Calculations on an H atom (of a hydroxyl; nearest O at 0.972 and 1.80 Å; its O has Zn at 2.11 Å (which has 5 O), In at 2.19 Å (6 O), In at 2.40 Å (6 O)) at interstitial H (charge -1; as a hydroxyl; nearest metals Zn at 2.2 Å, Zn at 2.4 Å, In at 2.6 Å, In at 2.6 Å and In at 2.7 Å) in amorphous In-Zn mixed oxide with a molar In-to-Zn ratio of 1:1 with HSE06 on r²SCAN geometries (remark: such values missed their lab check, which had only other elements; a learned potential made the glass; metals trap two of the electrons, and in HSE06 such forms are almost never as stable as charge +1; includes a lasting rearrangement of the glass) yield a ²H C_Q of 0.269 MHz and a η<sub>Q</sub> of 0.03.
Calculations on CHOH adsorbed on NiSi(111) exposing both Ni and Si atoms with rev-vdW-DF2 (remark: this method missed its lab check) yield a formation energy taking CH<sub>4</sub>(g), H<sub>2</sub>O(g) and H<sub>2</sub>(g) as reference states of 1.21 eV.
Calculations on a freestanding 0.67-nm-thick (110)-oriented thin film of W (wolfram) (Im-3m) (slab of 3 atomic layers, ordered N adlayer (7 atoms/nm²) on the top surface, 300 K, transport along [001]) with RPBE on rescaled r²SCAN geometries (remark: not checked against measurements) yield a ballistic conductance normalised to width of 8.30 G₀/nm, an area-specific ballistic conductance G<sub>bal</sub>/A of 0.948 ×10¹⁵ S/m², a ballistic conductance per unit area normalised by its bulk value of 1.05, a (σ/τ)/(σ/τ)_bulk at equal constant τ of 0.693 and a ballistic conductance normalized to the clean-film value in the same crystallographic direction of 0.725.
Calculations on the reaction [C4H7O2]* + MoCl5 → Cl* + [C4H7O2]MoCl4 at a full inhibitor layer of butanoic acid (bound by nPrCOOH + OH* → C4H7O2* + H2O; 3.4 per nm²) on amorphous SiO<sub>2</sub> surface bearing 4.1 OH groups per nm² (10 Pa gas pressure, 1.45 nm² cell) with transition-state theory on r²SCAN+rVV10 (remark: not checked against measurements; one patch of a glass that a learned potential made; the separated products may be too high; the slab has a lower form; with estimated vibrations) yield an Arrhenius activation energy for product desorption into the gas phase at 400 °C of 0.97 eV, a log10 of the attempt frequency for desorption of the volatile product in s⁻¹ at 400 °C of 19.3 and a base-10 logarithm of the product desorption rate constant in s⁻¹ at 400 °C of 12.1.